First-principles data

crystal	symmetry	case	method	result
BiSb3Se6	No. 11	Cl incorporated on the Se sublattice (site 4 of 6), substituted fraction x = 1/24	r2SCAN meta-GGA	a 11.94 Å; b 4.103 Å; lattice parameter c 12.57 Å; d_avg (doped site to nearest atom) 2.877 Å; lattice volume change on a per-atom basis 0.177 %
HfCo5	No. 216	Cu incorporated on the Co sublattice (16-fold site), substituted fraction x = 1/20	DFT (PBEsol)	a 6.609 Å; mean distance between the dopant and its 16 nearest neighbours 2.780 Å; lattice volume change on a per-atom basis 0.270 %
ordered TaWS3.5Se0.5	No. 8	-	r²SCAN+D3(BJ)	a 15.50 Å; b 3.259 Å; lattice parameter c 11.30 Å
InAl4Te7	No. 31	Pb incorporated on the Al sublattice (site 2 of 2), substituted fraction x = 1/16	r2SCAN meta-GGA	a 17.56 Å; b 7.076 Å; lattice parameter c 7.005 Å; mean distance between the dopant and its 4 nearest neighbours 3.088 Å; lattice volume change on a per-atom basis 2.233 %